Calculated properties

* short-circuited VN(111)/wz-Al<sub>0.86</sub>B<sub>0.14</sub>N(0001)/VN(111) heterostructure with each electrode terminated by its V plane, 8 cation planes thick, ordered alloy with zigzag chains of the rarer cation, rock-salt VN strained to fit the film, single domain: r²SCAN+rVV10 (remark: this method missed its lab check; an interface reacted; sensitive to spin; includes any change in the interface's bonding) change in the electron barrier on polarization switching (pointing away from the electrode minus toward it) -0.28 eV, effective screening length -0.009 Å
* a shorted capacitor of polar (Pca21) Hf0.5Zr0.5O2 (001) between Ni(111) electrodes, 8 cation planes thick, ordered alloy, fcc Ni strained to fit the film, abrupt single-domain model, polarization counted from cubic fluorite: PBEsol on r²SCAN+rVV10 geometries (remark: the same calculation in r2SCAN+rVV10 missed its lab check; includes any change in the interface's bonding) change in the electron barrier on polarization switching (pointing away from the electrode minus toward it) -0.67 eV
* shorted FeCAP made of (001)-oriented Pca21 Hf<sub>0.5</sub>Zr<sub>0.5</sub>O<sub>2</sub> and (111)-oriented, tantalum-terminated TaN electrodes, 8 cation planes thick, ordered alloy, rock-salt TaN strained to fit the film, abrupt single-domain model, polarization counted from cubic fluorite, with 1/2 O removed and 1/2 F added for each outermost cation at its top interface, at the top electrode: TASK on r²SCAN+rVV10 geometries (remark: the same calculation in r2SCAN+rVV10 missed its lab check; an electrode reconstructed; includes any change in the interface's bonding) change in the electron barrier on polarization switching (pointing away from the electrode minus toward it) -0.46 eV
* bottom Mo(110) / wurtzite Al<sub>0.67</sub>Sc<sub>0.33</sub>N (0001) / top W(110) capacitor at short circuit, 8 cation planes thick, ordered alloy with zigzag chains of the rarer cation, bcc Mo and bcc W strained to fit the film, abrupt single-domain model, at the top electrode: PBEsol with a finer k-mesh on r²SCAN+rVV10 geometries (remark: the same calculation in r2SCAN+rVV10 missed its lab check; includes any change in the interface's bonding) change in the electron barrier on polarization switching (pointing away from the electrode minus toward it) -0.49 eV
* short-circuited Mo(110)/HfO<sub>2</sub>(001)/Mo(110) capacitor with a polar Pca2_1 film, 8 cation planes thick, bcc Mo strained to fit the film, abrupt single-domain model, polarization counted from cubic fluorite, with 1/2 O removed for each outermost cation at its top interface, at the bottom electrode: PBEsol with a finer k-mesh on r²SCAN+rVV10 geometries (remark: the same calculation in r2SCAN+rVV10 missed its lab check; includes any change in the interface's bonding) change in the electron barrier on polarization switching (pointing away from the electrode minus toward it) -0.66 eV
* short-circuited ZrN(111)/wz-ZnO(0001)/ZrN(111) heterostructure with each electrode terminated by its Zr plane, 8 cation planes thick, rock-salt ZrN strained to fit the film, single domain: RPBE on r²SCAN+rVV10 geometries (remark: the same calculation in r2SCAN+rVV10 missed its lab check; an interface reacted; sensitive to the k-mesh; a band edge is near the Fermi level in r2SCAN+rVV10, so carriers may spill into the film; includes any change in the interface's bonding) change in the electron barrier on polarization switching (pointing away from the electrode minus toward it) 0.04 eV
* short-circuited Mo(110)/wurtzite Ga<sub>0.67</sub>Sc<sub>0.33</sub>N(0001)/Mo(110) capacitor, 8 cation planes thick, ordered alloy with zigzag chains of the rarer cation, bcc Mo strained to fit the film, single domain: PBEsol with a finer k-mesh on r²SCAN+rVV10 geometries (remark: the same calculation in r2SCAN+rVV10 missed its lab check; the electrode is strained by up to 5.2%; an interface reacted; includes any change in the interface's bonding) change in the electron barrier on polarization switching (pointing away from the electrode minus toward it) -0.09 eV
* shorted FeCAP made of (001)-oriented Pca21 HfO<sub>2</sub> and (111)-oriented, nitrogen-terminated TaN electrodes, 8 cation planes thick, rock-salt TaN strained to fit the film, abrupt single-domain model, polarization counted from cubic fluorite: LDA on r²SCAN+rVV10 geometries (remark: the same calculation in r2SCAN+rVV10 missed its lab check; an electrode reconstructed; includes any change in the interface's bonding) change in the electron barrier on polarization switching (pointing away from the electrode minus toward it) -1.89 eV
* short-circuited Mo(110)/ZrO<sub>2</sub>(001)/Mo(110) capacitor with a polar Pca2_1 film, 8 cation planes thick, bcc Mo strained to fit the film, abrupt single-domain model, polarization counted from cubic fluorite, with 1/2 O added for each outermost cation at its top interface, at the top electrode: TASK on r²SCAN+rVV10 geometries (remark: the same calculation in r2SCAN+rVV10 missed its lab check; includes any change in the interface's bonding) change in the electron barrier on polarization switching (pointing away from the electrode minus toward it) -0.11 eV
* metal-ferroelectric-metal stack of (001)-oriented Pca2_1 Hf<sub>0.5</sub>Zr<sub>0.5</sub>O<sub>2</sub> and Si-terminated CoSi<sub>2</sub>(001) at zero bias, 16 cation planes thick, ordered alloy, fluorite-type CoSi2 strained to fit the film, abrupt single-domain model, polarization counted from cubic fluorite: PBEsol with a finer k-mesh on r²SCAN+rVV10 geometries (remark: the same calculation in r2SCAN+rVV10 missed its lab check; the electrode is strained by up to 5.1%; includes any change in the interface's bonding) change in the electron barrier on polarization switching (pointing away from the electrode minus toward it) -0.01 eV
* a shorted capacitor of polar (Pca21) Hf0.5Zr0.5O2 (111) between Pt(111) electrodes, 6 cation planes thick, ordered alloy, fcc Pt strained to fit the film, abrupt single-domain model, polarization counted from cubic fluorite, with Nb in place of all the outermost cations and 1/2 O added for each outermost cation at its top interface, at the bottom electrode: PBEsol with a finer k-mesh on r²SCAN+rVV10 geometries (remark: the same calculation in r2SCAN+rVV10 missed its lab check; an electrode reconstructed; rough, as the potential in the film isn't linear; includes any change in the interface's bonding) change in the electron barrier on polarization switching (pointing away from the electrode minus toward it) 0.06 eV
* shorted FeCAP made of (001)-oriented Pca21 Hf<sub>0.5</sub>Zr<sub>0.5</sub>O<sub>2</sub> and (111)-oriented, titanium-terminated TiN electrodes, 8 cation planes thick, ordered alloy, rock-salt TiN strained to fit the film, abrupt single-domain model, polarization counted from cubic fluorite: PBEsol with a finer k-mesh on r²SCAN+rVV10 geometries (remark: the same calculation in r2SCAN+rVV10 missed its lab check; includes any change in the interface's bonding) change in the electron barrier on polarization switching (pointing away from the electrode minus toward it) 0.46 eV
* metal-ferroelectric-metal stack of (001)-oriented P4mm KNbO<sub>3</sub> and Fe(001) electrodes at zero bias, 17 cation planes thick, ending in NbO2, bcc Fe strained to fit the film, abrupt single-domain model: RPBE on r²SCAN+rVV10 geometries (remark: the same calculation in r2SCAN+rVV10 missed its lab check; sensitive to the k-mesh; carriers spilled into the film in r2SCAN+rVV10, so barriers and fields reflect a pinned band edge, not the interface; includes any change in the interface's bonding) change in the electron barrier on polarization switching (pointing away from the electrode minus toward it) 0.67 eV
* metal-ferroelectric-metal stack of (001)-oriented P4mm PbTiO<sub>3</sub> and Fe(001) electrodes at zero bias, 17 cation planes thick, ending in TiO2, bcc Fe strained to fit the film, abrupt single-domain model: LDA on r²SCAN+rVV10 geometries (remark: the same calculation in r2SCAN+rVV10 missed its lab check; carriers spilled into the film in r2SCAN+rVV10, so barriers and fields reflect a pinned band edge, not the interface; electrons in the film probably pin an interface's barrier; includes any change in the interface's bonding) change in the electron barrier on polarization switching (pointing away from the electrode minus toward it) 0.50 eV
* shorted MIM structure with cobalt-terminated CoAl(001) plates and a (001)-oriented P4mm PbTiO<sub>3</sub> insulator, 16 cation planes thick, ending in TiO2 below and PbO above, CsCl-type CoAl strained to fit the film, abrupt single-domain model, at the bottom electrode: LDA on r²SCAN+rVV10 geometries (remark: the same calculation in r2SCAN+rVV10 missed its lab check; carriers spilled into the film in r2SCAN+rVV10, so barriers and fields reflect a pinned band edge, not the interface; sensitive to spin; includes any change in the interface's bonding) change in the electron barrier on polarization switching (pointing away from the electrode minus toward it) 0.99 eV
* short-circuited Ru(0001)/Hf<sub>0.5</sub>Zr<sub>0.5</sub>O<sub>2</sub>(111)/Ru(0001) capacitor with a polar Pca2_1 film, 6 cation planes thick, ordered alloy, hcp Ru strained to fit the film, abrupt single-domain model, polarization counted from cubic fluorite, with Hf in place of all the outermost cations at its top interface, at the bottom electrode: LDA on r²SCAN+rVV10 geometries (remark: the same calculation in r2SCAN+rVV10 missed its lab check; includes any change in the interface's bonding) change in the electron barrier on polarization switching (pointing away from the electrode minus toward it) -0.20 eV